Computed values

Q: What does r2SCAN+rVV10//rev-vdW-DF2 give for the Si-terminated MoSi₂(101̄1) slab (hexagonal bulk structure) with SiFI₃ adsorbed (remark: the same calculation in rev-vdW-DF2 missed its lab check on binding energies)?
A: The adsorption free energy in the harmonic approximation at 200 °C and 10 Pa is 0.66 eV, the adsorption free energy in the harmonic approximation at 300 °C and 10 Pa is 0.93 eV and the adsorption free energy in the harmonic approximation at 400 °C and 10 Pa is 1.19 eV.